Computed values

crystal  functional  remark  activation barrier from the adsorbed reactant [eV]
Hf(NH)I(ads) → HfI(ads) + NH(ads) on mixed-terminated (Hf/N) HfN(100)  rev-vdW-DF2  this method missed its lab check; the saddle is mainly another motion than the bond's breaking  2.86